Crystal  Symmetry  System  Functional  Remark  Result
Mn2Sb  P4/nmm  strained +4.5% in shear between [001] and [110]  DFT-PBEsol  not the ground state; doubtful  spin polarization P close to the Fermi level -14.85 %
Cu3Cr2NiO6  C2/m  -  DFT-r2SCAN  -  calculated lowest unoccupied minus highest occupied band energy on the Brillouin-zone sampling grid (can exceed the band gap, 0 if smaller than 0.1 eV) 0.00 eV
Co2NiSi6  P-3m1  -0.5% biaxial strain in the (0001) plane  GFN1-xTB (tight binding)  -  E(ε) − E(0) 0.396 meV atom⁻¹; mean in-plane stress σ_∥ (positive = tensile) -1.137 GPa
TiVO4  P21/m  (100) biaxial strain, ε = -1.5%  MACE-MPA-0 (machine-learned potential)  -  atomic volume 17 Å³ per atom
Cs4Si3S3  Fmm2  -  PET-OMat-S (machine-learned potential)  -  atomic volume 37 Å³ per atom
Ba2CdTeS6  I4/m  under 4.5 GPa pressure  DFT (LDA)  -  atomic volume 24 Å³ per atom
CdZnSn2O6  R3  (0001) biaxial strain, ε_∥ = -2.4%, ε_⊥ = 0  DFT-PBE  -  effective mass of electrons 0.19 m₀
Al4AsSb3  R3m  (0001) biaxial strain, ε = +3%  DFT-PBE  -  E(ε) − E(0) 17.46 meV atom⁻¹; mean in-plane stress σ_∥ (positive = tensile) 3.098 GPa